DFT results

| Formula | Space group | Functional | Remark | Mixing enthalpy with respect to Fm-3m BaO and Fm-3m CaO [meV atom⁻¹] |
|---|---|---|---|---|
| Ba3CaO4 | Pm-3m | r2SCAN | doubtful: the cell and its end members may not have kept one structure | 133.8 |